{"compound": "cobalt interstitial in amorphous HfO2", "system": "charge -1, Fermi level at mid-gap, mean over cells' lowest sites", "method": "DD-PBE0 on r²SCAN geometries", "remark": "not checked against measurements; a learned potential made the glass; the glass settled further in some cells", "dissolution energy with respect to a free Co atom [eV]": 0.32}
{"compound": "electron attachment to an isolated InCl2(NH2) molecule with dissociation into neutral InCl2 and the NH2⁻ anion", "method": "B2GP-PLYP-D3(BJ)//ωB97X-D3(BJ)", "remark": "not checked against measurements", "thermochemical reaction threshold ΔE(0 K) [eV]": 2.23}
{"compound": "amorphous SiO2", "system": "reaction Si-O + HBr → Si-Br + H-O of one molecule with one Si-O bond, at one 1.64 Å bond picked for a low transition state, with the attacked Si bonded to 4 O, and the leaving O to 2 Si at an angle of 128° to the bond, with the molecule beside it, before it reacts", "method": "r²SCAN+rVV10", "remark": "a learned potential made the glass", "Bader effective charge of the Si being attacked [e]": 3.26, "net atomic charge of the leaving O from Bader analysis [e]": -1.63, "Bader effective charge of the Br atom originating from the molecule [e]": -0.12, "net atomic charge of the transferred H from Bader analysis [e]": 0.16}
{"compound": "clean Si(001)-(2×1) surface", "system": "reaction PCl3(g) → PCl2* + Cl* (dissociative adsorption; the two halves go to opposite ends of two neighbouring dimers) at whichever two nearby dimer atoms give the lowest path (bare Si and bare Si), 2.36 nm² cell", "method": "r²SCAN+rVV10", "remark": "not checked against measurements", "adsorption energy of the reactant before it reacts (negative values mean binding) [eV]": -0.99, "E(product) − E(separated reactants) [eV]": -2.94, "best-site reaction energy, separated reactants to product (best of the sites found) [eV]": -3.13}
{"compound": "gas-phase reaction AlH2(NHtBu) → AlH + tBuNH2", "method": "transition-state theory on PBE0-D3(BJ)", "remark": "not checked against measurements", "log10 k_uni (s⁻¹) in the high-pressure limit at 200 °C": -16.3, "log10 k_uni (s⁻¹) in the high-pressure limit at 300 °C": -11.1, "log10 k_uni (s⁻¹) in the high-pressure limit at 400 °C": -7.4}
{"compound": "monoclinic hafnium dioxide", "space_group": "P21/c", "system": "Ti_Hf, neutral", "method": "DFT-PBEsol", "distance between Ti and its 7th closest O neighbour [Å]": 2.28, "Ti–O stretching force constant for the 7th nearest O atom [eV/Å²]": -3.0}
{"compound": "amorphous Ga-Zn-O with Ga:Zn = 1:1", "system": "O atom (bonded to 2 Ga and 1 Zn at 1.83 to 2.05 Å) (the higher in coupling of 2 such), defect-free, quenched sample 1", "method": "LAK on r²SCAN geometries", "remark": "such values missed their lab check; a learned potential made the glass", "oxygen-17 quadrupolar coupling C_Q [MHz]": 5.70}
{"compound": "aqueous cleavage of the Si-Si bond of Si(SiH3)(CH3)(OH)-SiH3 (a cluster model of silicon with carbon) by OH⁻", "system": "3 further explicit waters, etchant at 1 mol/L, associative path", "method": "ωB97M-V/C-PCM//B3LYP-D4", "remark": "this method missed its lab check; the change with temperature is unreliable; B3LYP-D4 and ωB97M-V disagree, so the saddle may be misplaced", "log10(k_Eyring/s⁻¹) per bond at 80 °C with 1 mol/L etchant": 4.9}
{"compound": "hexagonal vanadium aluminum carbide (V2AlC)", "space_group": "P63/mmc", "system": "V_Al–H complex, H next to 3 V, including the vacancy's formation, H taken from H2 gas, removed Al referred to the pure element", "method": "DFT-r2SCAN", "remark": "not checked against measurements", "heat of solution without zero-point correction [eV]": 2.22, "solution energy E_sol including zero-point energy [eV]": 2.29}
{"compound": "single W atom on free-standing graphene with a C monovacancy whose 3 edge atoms are substituted by N", "method": "HSE06+rVV10 on r²SCAN+rVV10 geometries", "remark": "the same calculation in r2SCAN+rVV10 missed its lab check; a lower state that displaces an atom of the sheet isn't counted", "depth of the deepest binding site below the free-atom energy (positive if bound) [eV]": 5.61, "relative energy of the deepest site (zero: adatom on pristine sheet) [eV]": -5.06}
{"compound": "the gas-phase dissociation CoCp(PH3)⁻ → Co(PH3) + Cp⁻", "method": "ωB97M-V//ωB97X-D3(BJ)", "remark": "not checked against measurements; a ground state's spin is unsure", "ΔE_diss(0 K) [eV]": 2.18}
{"compound": "CHNH* dissociation to CNH* + H* on the HfN(100) surface exposing both Hf and N", "method": "harmonic transition-state theory on r²SCAN+rVV10//rev-vdW-DF2", "remark": "the same calculation in rev-vdW-DF2 missed its lab check on barriers; the program warned about an electronic state", "lg(k_fwd/s⁻¹) at 200 °C": 3.4, "lg(k_fwd/s⁻¹) at 300 °C": 5.1, "lg(k_fwd/s⁻¹) at 400 °C": 6.3, "log10(k_rev/s⁻¹) at 300 °C, per site at unit coverages": 6.5}
{"compound": "SrHfO3 perovskite with 2 N on O sites and 1 oxygen vacancy per 8 f.u.", "system": "lowest arrangement found, stress-free, space group P1, pseudocubic axes a ≤ b ≤ c, single domain at 0 K and fixed strain", "method": "r²SCAN+rVV10 with PBEsol's Born charges and ε∞", "remark": "this method missed its lab check", "minimum principal static relative permittivity": 23.4, "intermediate principal static dielectric constant": 26.2, "largest eigenvalue of the static dielectric tensor": 30.7}
{"compound": "hydroxylated α-Al2O3(0001) (15.3 bridging OH/nm²)", "system": "band of the O-H stretch of OH bonded to two Al (the higher in wavenumber of 2 such; 3 modes per cell) at the reacting site after the step O-H* + O-HfCl3* → (O)2HfCl2* + HCl (earlier: HfCl4 binds at O-H and loses Cl as HCl), 1.4 nm² cell", "method": "r²SCAN+rVV10", "remark": "such values missed their lab check in r2SCAN+rVV10; the product may have lower forms", "harmonic vibrational frequency (intensity-weighted average) [cm⁻¹]": 3843, "anharmonic vibrational frequency in the Morse approximation [cm⁻¹]": 3656, "vibrational wavenumber in the harmonic approximation with hydrogen exchanged for deuterium [cm⁻¹]": 2798}
{"compound": "molybdenum interstitial in amorphous Ru70Ta30", "system": "relaxed from the largest voids, mean over sites", "method": "PBEsol on r²SCAN geometries", "remark": "not checked against measurements; a learned potential made the glass", "incorporation energy with respect to bulk Mo [eV]": 0.20}
{"compound": "cubic Li2CdPb", "space_group": "Fm-3m", "method": "RPBE + Boltzmann transport with electron-phonon scattering", "remark": "the same calculation in r2SCAN missed its lab check", "resistivity due to electron-phonon scattering at 295 K [μΩ-cm]": 19.0, "phonon-limited electron mean free path at 295 K, calculated as ρλ divided by the phonon-limited resistivity [nm]": 5.98}
{"compound": "the gas-phase insertion SiHCl3 + SiF2 → SiHCl2SiClF2", "method": "r²SCAN-D4//ωB97X-D3(BJ)", "remark": "the same calculation in ωB97M-V missed its lab check on activation energies", "enthalpic barrier at 298 K from infinitely separated reactants along the singlet reaction path [kJ/mol]": 41.5}
{"compound": "gas-phase dissociation GeCl(OMe) → GeCl + OCH3", "method": "B2GP-PLYP-D3(BJ)//ωB97X-D3(BJ)", "remark": "not checked against measurements", "dissociation energy at 0 K [eV]": 3.98}
{"compound": "gaseous ZrMe", "system": "name: methylzirconium", "method": "r²SCAN-D4//ωB97X-D3(BJ)", "remark": "not checked against measurements; a ground state's spin is unsure", "ionisation energy (vertical) [eV]": 6.16, "adiabatic ionization energy [eV]": 6.14, "electron affinity (vertical) [eV]": 0.65, "AEA [eV]": 0.69}
{"compound": "wurtzite AlN", "space_group": "P63mc", "system": "Tc on Al's site, charge 0, atom: N with 4 Al at 1.91 to 1.95 Å, 2.6 Å from the defect", "method": "HSE06 ΔSCF on r²SCAN geometries", "remark": "such values missed their lab check", "N 1s core-level shift relative to the perfect crystal [eV]": 0.42}
{"compound": "a-InGaZnO (In:Ga:Zn = 1:2:1)", "system": "Ga atom (bonded to 4 O; 3.59 Å from the defect) at interstitial H (charge -1; as H on metal; nearest metals Ga at 1.5 Å, Ga at 2.7 Å, In at 2.8 Å, Ga at 3.0 Å and Ga at 3.0 Å)", "method": "DFT-r2SCAN", "remark": "such values missed their lab check; a learned potential made the glass; usually not the lowest form at this charge; includes a lasting rearrangement of the glass", "⁷¹Ga NMR quadrupolar coupling parameter C_Q [MHz]": 19.1, "EFG tensor asymmetry": 0.12}
{"compound": "the reaction SiI2CH2CHCH2* → SiICH2CHCH2* + I* on Si-terminated NiSi2(111)", "method": "RPBE//rev-vdW-DF2", "remark": "not checked against measurements", "surface reaction energy ΔE, each adsorbate in its own cell [eV]": -0.37}
{"compound": "pristine TiN(100)", "system": "Si atom (bonded to H and 3 C) of intact adsorbed SiHMe3, coverage 0.86 per nm²", "method": "r²SCAN ΔSCF on r²SCAN+rVV10 geometries", "remark": "not checked against measurements", "initial-state part of the Si 2p3/2 shift (relative to Si bonded to H and 3 C in gaseous SiHMe3, after adding the adsorbate-free surface's work function) [eV]": 0.82}
{"compound": "the reaction Al(CH3)F2* → Al(CH3)F* + F* on Rh(211)", "method": "r²SCAN+rVV10//rev-vdW-DF2", "remark": "the same calculation in rev-vdW-DF2 missed its lab check; the slab's lower magnetic state isn't used", "intrinsic activation energy of the surface step, from the adsorbed reactant [eV]": 0.99, "ETS relative to the gas-phase reactant [eV]": -1.31}
{"compound": "acetic acid adsorbed on bare NiSi(010), in the setting Pnma, whose b is the shortest axis", "system": "coverage 0.89 per nm², intact", "method": "r²SCAN+rVV10", "remark": "the thin slab distorts; the surface is metastable, as it has a lower form; at best metastable, as a reacted form is lower in r2SCAN+rVV10", "length of the shortest adsorbate-to-surface O-Ni bond [Å]": 2.07, "length of the shortest adsorbate-to-surface C-Si bond [Å]": 1.99, "length of the shortest adsorbate-to-surface O-Si bond [Å]": 1.68, "largest change in d(C–O) from the free to the adsorbed molecule [Å]": 0.193, "largest change in d(C–H) from the free to the adsorbed molecule [Å]": 0.007, "largest change in carbon-carbon bond length on adsorption [Å]": 0.006}
{"compound": "B4 zinc(II) oxide", "system": "Ti_Zn, in its lowest form at each charge", "method": "DD-r²SCAN", "remark": "not checked against measurements", "lowest principal elastic dipole moment at charge +2 and EF = Ev (positive sign: defect expands the lattice) [eV]": 5.4, "intermediate principal value of the force dipole tensor (elastic dipole, positive for dilation of the crystal) in the +2 charge state, EF at the valence band top [eV]": 8.5, "maximum eigenvalue of the elastic dipole tensor Pij for q = +2 and EF = E_VBM (positive = expansive) [eV]": 8.5}
{"compound": "gas-phase ion-pair formation e⁻ + RuMe(CO) → RuMe⁻ + CO⁺ + e⁻", "method": "ωB97M-V//ωB97X-D3(BJ)", "remark": "not checked against measurements; spin-contaminated", "thermochemical reaction threshold ΔE(0 K) [eV]": 15.36}
{"compound": "the gas-phase reaction Al(N(CH3)2)I2 → AlI2 + N(CH3)2", "method": "a collision-limit estimate on CCSD(T)//PBE0-D3(BJ) with Lindemann falloff", "remark": "not checked against measurements", "common logarithm of an upper bound to k in s⁻¹ at 300 °C, N2 bath gas at 100 Pa": -15.0}
{"compound": "N dangling bond (backed by three Ga) with S in place of the N near the interface of Al2O3 on GaN(0001)", "system": "1.3 Å into the GaN from interface 2, the N face, (000-1), of GaN against Al2O3", "method": "DFT-HSE06", "remark": "one site in one model; not checked against measurements", "passivation reaction energy (negative if exothermic) exchanging atoms with orthorhombic S8 and N2 molecules (Fermi level at mid-gap of GaN) [eV]": -1.77}
{"compound": "the sublimation 1/2 Al2(OtBu)2(Me)2Cl2(s) → AlC5ClH12O(g)", "system": "molecular crystal, space group P21/c, 2 formula units per primitive cell, hypothetical packing copied from the Ga analogue", "method": "r²SCAN-D4//rev-vdW-DF2", "remark": "the same calculation in rev-vdW-DF2 missed its lab check on differences between like compounds", "static sublimation energy without vibrational contributions [kJ/mol]": 191.7, "heat of sublimation at 298 K (approximated as static energy − 2RT) [kJ/mol]": 186.8}
{"compound": "hydrogen-passivated germanium (111) surface", "system": "reaction BH3(g) + H* → BH2* + H2(g) (exchange with a surface group; the two bonds swap partners) at a surface Ge atom, 1.25 nm² cell", "method": "RPBE//r²SCAN+rVV10", "remark": "not checked against measurements", "reaction energy from separated reactants to separated products [eV]": 0.07}
{"compound": "Ge(NH2)3⁻ formation by electron attachment to gas-phase GeF(NH2)3 with loss of a neutral fluorine atom", "method": "PBE0-D3(BJ)//ωB97X-D3(BJ)", "remark": "not checked against measurements", "thermochemical reaction threshold ΔE(0 K) [eV]": 4.05}